Computed values

LAK on r2SCAN geometries run on InGaZnO4 (amorphous, low density, 4.75 g/cm³), In atom (bonded to 5 O; 3.82 Å from the defect) at an O vacancy (charge +2; the missing O was bonded to 2 In and 1 Ga; nearest metals In at 1.9 Å, In at 2.5 Å, Ga at 2.7 Å, Ga at 3.4 Å and In at 3.8 Å) (remark: such values missed their lab check, which had only other elements; a learned potential made the glass) finished: quadrupole coupling C_Q of ¹¹⁵In = 71 MHz
HSE06 on r2SCAN geometries run on amorphous In2O3, In atom (bonded to 6 O; to 5 O without the defect; 2.89 Å from the defect) at interstitial H (charge +1; as a hydroxyl; nearest metals In at 2.4 Å, In at 2.4 Å, In at 2.8 Å, In at 2.9 Å and In at 3.3 Å) (remark: such values missed their lab check, which had only other elements; a learned potential made the glass; the sign means little, as η is near 1) finished: quadrupole coupling C_Q of ¹¹⁵In = 185 MHz